First-principles data

formula, system, functional, remark, Ge···Ge separation between the attacked centre and the departing atom [Å], Ge···N separation of the attacked centre and the guest molecule's N [Å], distance of the transferred hydrogen atom from the molecule's nitrogen atom [Å], leaving Ge–transferred H separation [Å]
GeSe glass, "reaction Ge-Ge + NH3 → Ge-NH2 + H-Ge of one molecule with one Ge-Ge bond, typical 2.47 Å Ge–Ge bond, attacked Ge bonded to 2 Se and 2 Ge, leaving Ge to 2 Se and 2 Ge at angles 91°, 102°, 151° to the bond, molecule adjacent but unreacted", r²SCAN+rVV10, a learned potential made the glass, 2.49, 2.16, 1.03, 3.00